Calculated properties

According to r²SCAN, NbWMo2Se8 (Pmm2) (remark: doubtful) has a near-Fermi-level density of states (DOS, window half-width ≈ 0.4 eV) of 0.266 states/eV per atom. According to SCAN, rhombohedral Hf3Ti4N7 (R-3m) has a near-Fermi-level density of states (DOS, window half-width ≈ 0.4 eV) of 0.362 states/eV per atom. At the PBEsol level, orthorhombic MnFe2Pd3Ni6 (Pmm2) shows a near-Fermi-level density of states (DOS, window half-width ≈ 0.4 eV) of 0.803 states/eV per atom, a spin polarisation near the Fermi level of -40.46 % and a maximum site-projected spin moment of 3.414 Bohr magnetons. According to optB88-vdW, monoclinic HfZrTi2Te8 (P2/m) (remark: doubtful) has a near-Fermi-level density of states (DOS, window half-width ≈ 0.4 eV) of 0.377 states/eV per atom. At the PBE level, tetragonal NbP4 (P4/mmm) shows a near-Fermi-level density of states (DOS, window half-width ≈ 0.4 eV) of 0.386 states/eV per atom, a Γ-point frequency of the computational cell's topmost phonon branch of 444.3 1/cm, a G_H of 73.52 GPa, a Young's modulus (Voigt–Reuss–Hill average) of 183.6 GPa, a Poisson's ratio (Voigt–Reuss–Hill average) of 0.248 and a longitudinal wave velocity of the polycrystalline aggregate of 7.167 km/s. According to PBE, orthorhombic Ca3Zn4As4 (Immm) has a near-Fermi-level density of states (DOS, window half-width ≈ 0.4 eV) of 0.190 states/eV per atom. According to r²SCAN+D3(BJ), trigonal Y2Bi2AsCl (P3m1) has a near-Fermi-level density of states (DOS, window half-width ≈ 0.4 eV) of 0.654 states/eV per atom. At the PBE level, cubic SnSTe (F-43m) (at the lattice parameters of ReSTe) (remark: doubtful) shows a near-Fermi-level density of states (DOS, window half-width ≈ 0.4 eV) of 0.327 states/eV per atom. According to LDA, HfZrCN (Cm) (+1.6% uniaxial strain along [100]) has a near-Fermi-level density of states (DOS, window half-width ≈ 0.4 eV) of 0.234 states/eV per atom, an elastic strain energy of 3.902 meV per atom and a uniaxial stress (tension positive) of 6.896 GPa. According to PBE, Ru3WO8 (R-3) (+2.4% biaxial strain in the (0001) plane) has a near-Fermi-level density of states (DOS, window half-width ≈ 0.4 eV) of 0.666 states/eV per atom. At the WC level, Pd4PbSi (Pmmn) shows a near-Fermi-level density of states (DOS, window half-width ≈ 0.4 eV) of 0.489 states/eV per atom. At the PBEsol level, YFe2 (P63/mmc) (+0.75% biaxial strain in the (0001) plane) shows a near-Fermi-level density of states (DOS, window half-width ≈ 0.4 eV) of 1.063 states/eV per atom, a spin polarisation near the Fermi level of -14.96 %, a maximum site-projected spin moment of 1.727 Bohr magnetons, an elastic strain energy of 1.016 meV per atom and an average in-plane normal stress (+ tensile, − compressive) of 1.331 GPa. In the lab, unstrained YFe2 (cubic, Fd-3m) shows an ordered moment of 1.77 μB (for Fe, from net magnetization and neutron Y moment).